Task: estimate the r2SCAN meta-GGA result for trigonal Ti6O in P-31c.
Answer: spread of the SC gap Δ(k) over the FS (r2SCAN, incl. any SOC correction) 122 %, defect-free London length λ_L calculated with r2SCAN, including the spin-orbit correction if any 110 nm, coherence length ξ of the defect-free superconductor from r2SCAN, with any correction for spin-orbit interaction 228 nm, λ × mean-squared phonon energy from r2SCAN (SOC correction included, if any) 236 meV² and r2SCAN logarithmically averaged phonon energy ħω_log, with the spin-orbit coupling correction if any 16.4 meV

Q: What does r2SCAN meta-GGA give for the tetragonal YPd7As2 (001) surface in I4/mmm?
A: The surface formation energy is 0.9 J/m^2.